First-principles data

adsorbed In cluster of size n = 4 on an isolated MoS2 monolayer with a 1/16 fraction of S vacancies in its top S plane, lowest form found, unreacted with the surface by GGA-PBEsol (remark: the same calculation in r2SCAN+rVV10 missed its lab check; each separated part has a vacancy of its own; the flat form isn't level) => island binding energy per atom with respect to well-separated adatoms (> 0 if bound) -0.14 eV, single-atom removal energy, referenced to an isolated adatom on the surface -0.14 eV, fragmentation energy into adsorbed clusters of 2 and 2 atoms -0.08 eV